First-principles data

With LAK, we obtain for CsCl-type CaTl (crystal structure from r2SCAN) a ρ₀λ product (constant mean free path approximation) of 11.7 ×10⁻¹⁶ Ω m².

With ωB97M-V without VV10//ωB97X-D3(BJ), we obtain for gaseous SiMe2I (name: iododimethylsilicon) (remark: not checked against measurements) an orientationally averaged static electronic polarizability of 13.9 Å³.

With r2SCAN+rVV10, we obtain for wurtzite AlN with B on 20.8% of the cation sites (stress-free, one quasi-random Al38B10N48 cell) (remark: this method missed its lab check) an in-plane optical dielectric constant (perpendicular to c) of 4.36 and a high-frequency dielectric constant parallel to the c axis of 4.54.

Calculations on the reaction AlHF2* → AlHF* + F* on Ir(111) with rev-vdW-DF2 (remark: this method puts whole depositions too far uphill; a bond is so stretched that an adsorbate may be little more than its pieces) yield a ΔE_rxn (species adsorbed separately) of 1.12 eV.

With r2SCAN-D4//ωB97X-D3(BJ), we obtain for electron-impact ion-pair formation from gas-phase CF3CH2CF3 giving CF3CH2CF2⁺ and F⁻ (parent molecule: 1,1,1,3,3,3-hexafluoropropane) (remark: not checked against measurements) a thermochemical threshold at 0 K of 10.23 eV.

With r2SCAN+rVV10, we obtain for a free-standing (210) film of 5 cation layers cut from antipolar orthorhombic (Pbca) HfO2 (indexed on a 10.0 × 5.2 × 5.0 Å cell, bare) (remark: not checked against measurements) a mean cation–O bond length for 2-coordinate O on the higher-vacuum-level side of 2.00 Å, an average partial charge (Bader) of O with cation coordination number 2 at the higher-vacuum-level termination of -1.27 e, a mean cation–O bond length for 3-coordinate O on the higher-vacuum-level side of 2.15 Å and an average partial charge (Bader) of O with cation coordination number 3 at the higher-vacuum-level termination of -1.32 e.

Calculations on an O atom (bonded to 4 In at 2.11 to 2.32 Å) in amorphous phase of In-Ga-Zn-O with 10:1:1 cation stoichiometry (pristine, quenched model 2) with DFT-r2SCAN (remark: such values missed their lab check; a learned potential made the glass; the sign means little, as η is near 1) yield a ¹⁷O QCC (C_Q) of 2.36 MHz and an asymmetry parameter η of the electric field gradient tensor of 0.94.

With PBEsol + defect scattering theory, we obtain for antisite W on the Al sublattice in Al5W in P6322 (2d Wyckoff site of Al) (remark: not checked against measurements; only the initial slope, as a whole at.% may add far less) a direction-averaged residual resistivity per atomic percent in the dilute limit of 73.4 μΩ cm per at.%.

Calculations on a Mo dopant on an Al site in α-Al2O3 in R-3c (defect charge +3, conc. 1E20 cm-3, w/o free-carrier scattering, directional avg.) with PBEsol (partly with r2SCAN force constants) + T-matrix and Boltzmann transport (remark: the same calculation in r2SCAN missed its lab check on dopants that give free carriers; the defect's scattering is probably a little low; may not be converged in the phonon mesh) yield a κ_lat at room temperature with boundary scattering (L = 20 nm) of 9.54 W/(m·K), a κ_lat at room temperature with boundary scattering (L = 100 nm) of 14.1 W/(m·K) and a κ_lat at room temperature with boundary scattering (L = 1000 nm) of 20.1 W/(m·K).

Calculations on a F dopant on an O site in rhombohedral BaTiO3 (atoms exchanged with reservoirs of the pure elements) with r2SCAN with HSE06 band edges (remark: not checked against measurements) yield a defect formation energy with E_F halfway between the VBM and CBM of -2.08 eV and a most stable charge state with the Fermi level at midgap of 1 e.

With HISS, we obtain for a Si dopant on a N site in AlN (net spin moment: 1 μB for charge +4, 2 μB for charge +3) (remark: it has rearranged away from the named sites; one charge is never the lowest (negative U); an unsure charge correction; such values missed their lab check) an E(q = +4, R_eq of q = +3) − E(q = +4, R_eq of q = +4) of 1.45 eV and an E(q = +3, R_eq of q = +4) − E(q = +3, R_eq of q = +3) of 2.17 eV.

With r2SCAN-D4//ωB97X-D3(BJ), we obtain for the reaction InF2Cl(g) → InFCl(g) + F(g) (remark: not checked against measurements) a bond dissociation energy at 0 K of 4.35 eV.